HSEsol+SOC gives the Ba2Ag(110) surface (space group I4/mmm) (11.5 Å thick) a calculated VBM–CBM gap of 0.00 eV.

r²SCAN+SOC predicts that the Zr2Ta3Ir(10-10) surface (space group P6_3/mmc) (14.3 Å thick) has a calculated VBM–CBM gap of 0.00 eV.

r²SCAN+SOC gives the (010) surface of PdGa3Sn (space group P21/m) (3.9 Å film) a calculated VBM–CBM gap of 0.00 eV.

HSE12s gives a (110)-cut slab of Ta3Ag2 (roughly 7 angstroms thick) a calculated VBM–CBM gap of 0.00 eV.

HSE06 hybrid DFT predicts that CdZnPb2As4 (space group I-4) has a calculated VBM–CBM gap of 0.00 eV.

DFT (PBEsol) predicts that the LaIrRhAs2(100) surface (space group P4/nmm) (8.6 Å thick) has a calculated VBM–CBM gap of 0.00 eV.

DFT (PBEsol) gives Lu3Ni2PdPb3 (space group P-62m) a calculated VBM–CBM gap of 0.00 eV.

HSE06 hybrid DFT predicts that Ag2SiTe3 (space group Cmc2_1) has a calculated VBM–CBM gap of 1.30 eV.

SG4 predicts that the Sc3Ir2Zn(110) surface (space group P4/mmm) (4.5 Å thick) has a calculated VBM–CBM gap of 0.00 eV.

DFT (PBEsol) gives Hf2Ta3WSn2 (space group Pm) a calculated VBM–CBM gap of 0.00 eV.

HSE06 hybrid DFT predicts that the CuTiGe(100) surface (space group I4/mmm) (10.8 Å thick) has a calculated VBM–CBM gap of 0.00 eV.

r²SCAN+D3(BJ) predicts that a two-dimensional crystal of InSe2 (space group C2/m) (2-layer stack) has a calculated VBM–CBM gap of 0.74 eV.

r²SCAN+D3(BJ) predicts that a two-dimensional crystal of IrNiSe4 (space group C2/m) (layer count 1) has a calculated VBM–CBM gap of 0.00 eV.

DFT-LDA predicts that the CN(010) surface (space group Pnnm) (10.6 Å thick) has a calculated VBM–CBM gap of 0.00 eV.

r2SCAN meta-GGA gives the (100) surface of V4Fe4Ir5 (space group I4/m) (9.4 Å film) (remark: doubtful) a calculated VBM–CBM gap of 0.00 eV.

HISS+SOC gives a (010)-cut slab of LaYIrGa (around 10 Å in thickness, indices relative to the ordered structure's axes) a calculated VBM–CBM gap of 0.00 eV.